4H-silicon carbide, complex formed by fluorine incorporated on the carbon sublattice and boron incorporated on the carbon sublattice (FC–BC), 4H polytype, charge +1, spin 1/2, on the quasi-cubic site of C and the quasi-cubic site of C, about C1 symmetry, nucleus: C with 4 Si at 1.84 to 1.89 Å, 1.84 Å from the atom with the most spin; r2SCAN on HSE06 geometries (remark: this charge is never the stable one; in a test radical the isotropic part was over 25% off the all-electron value); ¹³C Fermi contact term a: 11.9 MHz; ¹³C anisotropic hyperfine parameter b (A∥ = a + 2b): 3.34 MHz